Simulation summary

crystal	symmetry	system	theory	remark	result
Ru2Al3	I4/mmm	interstitial N, most stable site, N next to 2 Al and 4 Ru	DFT (r2SCAN)	-	net Bader charge of nitrogen -1.72 e; QTAIM atomic basin volume of N 9.9 Å3
bare a-InGaZnO<sub>4</sub> surface	-	N atom (bonded to 2 C and Zr, and to In of the surface) of intact adsorbed Zr(NMe2)4, coverage 0.86 per nm²	r2SCAN on r2SCAN+rVV10 geometries	one small patch, and a learned potential made the glass; partly dissociated, with a bond stretched by over 18%	ground-state partial charge on N from Bader analysis -1.27 e; N Bader charge (core-hole state, incl. hole charge) -1.20 e; extra electrons in the adsorbate's Bader volumes with the core hole relative to the ground state (overestimate of charge transfer) 0.27
bare Ir(111)	-	N atom (in C6H18HfN3; bonded to 2 C and Hf) of the adsorbed product of the step Hf(NMe2)4 → Hf(NMe2)3* + NMe2*, coverage 0.98 per nm²	r2SCAN on r2SCAN+rVV10 geometries	the product may have lower forms	ground-state partial charge on N from Bader analysis -1.31 e
baddeleyite (ZrO<sub>2</sub>)	-	N–vacancy complex (N<sub>O</sub>–V<sub>O</sub>), charge +1, on the O site with 3 Zr at 2.05 to 2.16 Å and the O site with 4 Zr at 2.15 to 2.27 Å, atom: N with 4 Zr at 2.08 to 2.30 Å and 1 O at 2.67 Å, part of the defect	DFT (r2SCAN)	-	ground-state q<sub>Bader</sub>(N) -1.73 e